Computed values

crystal  symmetry  method  mean Bader charge (Ti) [e]  mean Bader charge (H) [e]  mean Bader charge (C) [e]  mean Bader charge (O) [e]
tetragonal C16H6O10Ti2  No. 98  r2SCAN+rVV10  2.38  0.10  0.42  -1.21